{"formula": "SrEuCa12", "sg": "R-3", "xc": "DFT-PBEsol", "formation energy from the elements [eV per atom]": 0.02}